Calculated properties

At the r2SCAN+D3(BJ) level, Li2TeI4Br2 (space group C2) shows a cell volume per atom of 33.1 Å³ per atom.